HfCl<sub>4</sub> adsorption on clean P4_2/mnm SnO<sub>2</sub>(110), 0.78 intact molecules per nm² / r2SCAN+rVV10 (remark: partly dissociated, with a bond stretched by over 18%; at best metastable, as a reacted form is lower in r2SCAN+rVV10) / shortest Cl-Sn bond length between adsorbate and surface: 2.47 Å / shortest Hf-O bond length between adsorbate and surface: 2.08 Å / largest Hf-Cl bond length change upon adsorption: 0.431 Å